According to r²SCAN, substitutional Ag on the Ru site in amorphous Ru72B28 (arithmetic mean over sites) (remark: a learned potential made the glass) has an electrons lost by Ag according to Bader charge analysis of -0.01 e, a volume of the Bader basin of Ag of 14.0 Å3, a magnetic moment on Ag of 0 μB and a shortest interatomic distance from Ag of 2.30 Å.